{"formula": "Al5In3N4P4", "sg": "Cm", "xc": "PBE", "average distance d_avg from In to the 2 nearest atoms [angstrom]": 2.219, "average distance d_avg from Al to the 2 nearest atoms [angstrom]": 1.987}
{"formula": "AlIn2GaN2As2", "sg": "No. 3", "xc": "PBE", "average distance d_avg from In to the 2 nearest atoms [angstrom]": 2.321, "average distance d_avg from Al to the 2 nearest atoms [angstrom]": 1.947}